Simulation summary

HSE06+D3(BJ) predicts that a sheet of UNI (P4/nmm) (2 layers) has an E_vac − E_VBM of 4.89 eV. r2SCAN gives a Ge dopant on an Al site (5-fold site) in CaZn2Al2 (Cmme) (1-in-12 replacement) an energy of substitution of -0.55 eV. HSE03 gives the (001) face of Hf2TaGe6 (C222) (13.8-Å-thick slab) a DOS near E_F (about ±0.2 eV) of 0.413 states/eV per atom. vdW-DF3-opt1 predicts that the (100) surface of Ni4Au2Sn7 (C2/m) (19.7 Å film) (remark: doubtful: it includes the strain energy of another functional's geometry) has a surface energy γ of 1.02 J/m2. OFR2 predicts that MnPd2O6 (P-31m) (remark: doubtful: it includes the strain energy of another functional's geometry) has a ΔH_f of -0.94 eV/atom. MACE-MPA-0 (machine-learned potential) gives AlFe9Si6 (P1) (mid pair) (remark: doubtful: the cells may differ in a second way, such as a distortion that only some of them made, so their differences needn't come from the stated change) a pair association energy (negative favors association) of 0.376 eV. r2SCAN predicts that Rh substituting for Si (site 3 of 3) in open-framework Si (Si24) (Cmcm) (1 in 36) has an energy of substitution of 0.84 eV. LDA gives PtPdGe2 (Pmn21) (remark: doubtful: it includes the strain energy of another functional's geometry) a ΔH_f of -0.51 eV/atom. WC predicts that the (11-20) face of Cd2Zn2S3Te (R3m) (4.0-Å-thick slab) has an E_vac − E_CBM of 3.23 eV. r2SCAN predicts that the (001) surface of MgPb2S3 (Immm) (12.2 Å film) has a calculated min. direct gap of 1.565 eV. r2SCAN predicts that Cl substituting for Se (site 2 of 3) in MgCd7Se6Te2 (C2) (1 in 18) (remark: doubtful) has an energy of substitution of 0.62 eV. PBEsol predicts that the (100) face of CoPtPdNi (I-4m2) (3.8-Å-thick slab) has a calculated energy band gap of 0.00 eV.